Simulation summary

When O at a vacancy trap on the Al sublattice of vanadium aluminum carbide in P6$_{3}$/mmc is calculated with r²SCAN+rVV10 on rescaled r²SCAN geometries (remark: not checked against measurements), the log10 of the vacancy-to-host-atom ratio at which half of the oxygen is trapped at 100 °C is -6.6, the log10 of the vacancy-to-host-atom ratio at which half of the oxygen is trapped at 400 °C is -4.2 and the log10 of the vacancy-to-host-atom ratio at which half of the oxygen is trapped at 800 °C is -3.1.